DFT results

| Crystal | Method | Remark | Result |
|---|---|---|---|
| the Σ27 (552)[1-10] symmetric tilt grain boundary in CsCl-type RuAl | r2SCAN | not checked against measurements | grain boundary energy 1.704 J/m²; excess volume per area 0.41 Å |
| the asymmetric 25.9° tilt grain boundary about [111], (-9 16 -7)/(-1 1 0) in fcc Cu | r2SCAN | not checked against measurements | grain boundary energy 0.98 J/m² |
| Σ29 symmetric tilt GB with boundary plane (520) and rotation axis [001] in face-centred cubic Al | PBEsol | the same calculation in r2SCAN missed its lab check | grain boundary energy 0.588 J/m² |
| Σ15 (5-12)[11-2] symmetric tilt grain boundary in CsCl-type NiAl | RPBE | not checked against measurements | grain boundary energy 1.051 J/m² |
| Σ49 (853)[-111] symmetric tilt grain boundary in fcc Rh | r2SCAN | this method missed its lab check | grain boundary energy 1.425 J/m²; excess volume per area 0.27 Å |
| Σ33(441)[1-10] symmetric tilt boundary in a bcc W bicrystal | RPBE | the same calculation in r2SCAN missed its lab check | grain boundary energy 2.327 J/m² |